Simulation summary

CuAu-type InCuTe₂; r2SCAN+rVV10; mass per unit volume: 6.03 g cm⁻³; energy above the convex hull of competing phases: -24 meV atom⁻¹; cohesive energy E_c: 3.28 eV atom⁻¹ [experiment: InCuTe2 (I-42d): cohesive energy 2.78 eV per atom (heat of atomization); InCuTe2 (chalcopyrite, I-42d): density 6.1 g/cm³]
BeZnTe₂ (No. 65); r2SCAN; calculated band-gap energy: 1.70 eV